Computed values

1. In3Ta2O6 (P63/mcm): r2SCAN+rVV10 modulus of rigidity (G) 30 GPa, Young's modulus E 81 GPa
2. Ca4CdSi7 (P-6m2): r²SCAN modulus of rigidity (G) 28 GPa, Young's modulus E 74 GPa
3. phenakite-type Be₂GeO₄: r²SCAN modulus of rigidity (G) 88 GPa, Young's modulus E 225 GPa
4. Sc₃ZnH₄ (P4/mmm): r²SCAN modulus of rigidity (G) 60 GPa, Young's modulus E 148 GPa